## platinum monobismuthide [Pm3̄m, No. 221]
LDA results
remark: doubtful: it includes the strain energy of another functional's geometry
energy relative to the P63/mmc structure: 251.7 meV/atom